DFT results

[ωB97X-D3(BJ)] reaction of Sc(NH2)2Cl with NH3 to form Sc(NH2)3 and HCl in the gas phase: Sc-N distance (new bond in the first product) = 2.00 Å, Sc-N Mayer bond order (new bond in the first product) = 0.96, Hirshfeld charge on the Sc in the first product = 0.76 e, H-Cl distance (new bond in the second product) = 1.28 Å, H-Cl Mayer bond order (new bond in the second product) = 0.99